{"compound": "diffusive transport of silicon along the Σ3[1-10](111) symmetric tilt GB in rhodium (fcc)", "method": "r²SCAN", "remark": "this method missed its lab check", "excess energy of Si on a substitutional site over the most favorable Si configuration there [eV]": 0.00, "energy of the Si_Rh–V_Rh pair relative to the most stable Si state there [eV]": 1.54}
{"compound": "amorphous In-Zn oxide (In:Zn = 1:5)", "system": "Zn atom (bonded to 4 O; 1.93 Å from the defect) at an O vacancy (charge +2; the missing O was bonded to 1 In and 3 Zn; nearest metals Zn at 1.7 Å, Zn at 1.9 Å, Zn at 2.5 Å, In at 2.7 Å and Zn at 3.3 Å)", "method": "r²SCAN", "remark": "not checked against measurements; a learned potential made the glass; includes a lasting rearrangement of the glass; without the cell's charged background, about 0.2 eV higher per unit of positive charge; with the core hole its sign may differ", "initial-state contribution to the Zn 1s binding energy shift from the average over Zn atoms in the defect-free film [eV]": 0.56, "initial-state ΔBE(Zn 1s) vs. the same atom without the defect [eV]": 0.32}
{"compound": "(111)-oriented polar orthorhombic ZrO2 (space group Pca2_1) between short-circuited (0001)-oriented ruthenium electrodes", "system": "6 cation planes thick, hcp Ru strained to fit the film, abrupt single-domain model, polarization counted from cubic fluorite, with 1/2 O added for each outermost cation at its top interface, polarized away from the top interface", "method": "RPBE on r2SCAN+rVV10 geometries", "remark": "not checked against measurements", "shift in the top-electrode electron injection barrier, referenced to the stoichiometric interface [eV]": 0.42}
{"compound": "clean (110) surface of tantalum", "system": "C atom (in C14H17Ru; bonded to 2 H and 2 C; one of 2 alike) of reacted Ru(EtCp)2 (split into C14H17Ru (on Ta) and H (on Ta)), at a coverage of 0.81/nm²", "method": "PBEsol ΔSCF on r2SCAN+rVV10 geometries", "remark": "its lab check passed, but had no case like this; other products may be lower; a charge-transfer final state, so the main line may lie higher", "C 1s binding energy (referenced to the Fermi level, calibrated to one measured line) [eV]": 285.27}
{"compound": "HfZrO4", "space_group": "Pc", "system": "Rh on Hf's site, polar orthorhombic phase, Hf and Zr in alternate (001) planes, charge +1, spin 1, about C1 symmetry, nucleus: Rh with 6 O at 1.80 to 2.07 Å, part of the defect and with the most spin", "method": "PBEsol on HSE06 geometries", "N↑ − N↓ in the atom's Voronoi cell [electrons]": 0.985}
{"compound": "H_i near the Al2O3/InP(001) interface with In termination", "system": "1.7 Å into the InP from interface 2, the lower cation-terminated (001) face of InP against Al2O3, bonded to 1 P at charge +1, bonded to 1 P at charge -1", "method": "r²SCAN", "remark": "one site in one model; its depth differs with its charge; the same calculation in HSE06 missed its lab check", "effective correlation energy U for defect charge q = 0 [eV]": -0.12}
{"compound": "F-43m CdTe containing 9.0×10²⁰ cm⁻³ of P_Te defects (6.25% of Te sites)", "system": "periodic dopant array, charge state q = 0, cell fixed to the undoped r2SCAN+rVV10 lattice, no SOC", "method": "HSE06 on r2SCAN geometries", "remark": "this method missed its lab check", "computed doping-induced change in the separation of the host-like conduction and valence band edges [eV]": -0.077}
{"compound": "reaction SiHCl3* → SiHCl2* + Cl* on Si-terminated PtSi(011) (axes b < a < c) precovered with 6.3 Cl per nm²", "system": "slab area 1.58 × 10⁻¹⁴ cm² per cell", "method": "RPBE//rev-vdW-DF2", "remark": "the barrier may be too high, as the path starts above the reactants' lowest state; the surface itself rearranges; the clean surface's value is doubtful; it binds differently on the clean surface", "transition-state energy relative to that on the clean surface, both referenced to the gas phase [eV]": 2.67}
{"compound": "the gas-phase silylation MoOF4 + SiHCl3 → MoO(SiCl3)F3 + HF", "method": "PW6B95-D3(BJ)//ωB97X-D3(BJ) (ωB97X-V for some structures)", "remark": "not checked against measurements", "enthalpy of the singlet transition state relative to the separated reactants at 298 K [kJ/mol]": 193.4}
{"compound": "rutile SnO2", "space_group": "P42/mnm, No. 136", "system": "vanadium-on-tin substitution, charge 0, spin 1/2, about D2h symmetry, nucleus: O with 1 V at 1.95 Å and 2 Sn at 2.10 Å, 1.95 Å from the atom with the most spin, mean of 2 alike", "method": "HSE06", "p-orbital spin population in the atom's PAW sphere [electrons]": -0.021}
{"compound": "TiAl", "space_group": "P4/mmm, No. 123", "system": "L1_0 structure, (110) plane stretched equally in both in-plane directions, free to relax along its normal", "method": "r²SCAN", "relative volume change at 0.8% biaxial strain [%]": 1.1, "relative volume change at 2% biaxial strain [%]": 2.7, "relative volume change at 4% biaxial strain [%]": 5.6}
{"compound": "the aqueous reaction SiF2(OH)(CH3) + S(O)2(OH)(OOH) → SiF2(OH)(OCH3) + H2SO4", "system": "undissociated molecules at 1 mol/L in pure water, no explicit solvent", "method": "PBE0-D3(BJ)/SMD//B3LYP-D4", "remark": "checked against only a few measurements", "free energy of reaction ΔG_r (T = 25 °C) [kJ/mol]": -330.9}